First-principles data

formula	system	functional	remark	result
O2 adsorbed on bare Cu2O(111)	coverage 0.81 per nm², intact	r²SCAN+rVV10	-	shortest O_ads–Cu_surf bond distance 1.89 angstrom; largest Δd(O-O) on adsorption 0.133 angstrom
interstitial N in a stack of monoclinic HfO2(010) between Mo(110) electrodes with 5.6 more O per nm²	1.2 Å from the electrode's outer plane at interface 1, 9.4×10¹³ per cm²	r²SCAN	one site in one model; includes another atom's leaving its site; not checked against measurements	formation energy with E_F at the electrode Fermi level, relative to N2 molecules -1.95 eV
free-standing wurtzite (P6_3mc) ZnO(10-10) slab with 6 cation layers	2×1 cell, with 2 H2O taken up on each face per 34 Å² cell	r²SCAN on r²SCAN+rVV10 geometries	not checked against measurements; sensitive to the arrangement of H	unsigned vacuum potential jump ΔV_vac between opposite faces 0.00 eV
gaseous Se(SiH3)2	name: bis(silyl)selenium	PBE0-D3(BJ)//ωB97X-D3(BJ)	not checked against measurements; the ion is at best metastable	adiabatic electron affinity (AEA) 0.11 eV; vertical detachment energy of the anion 1.90 eV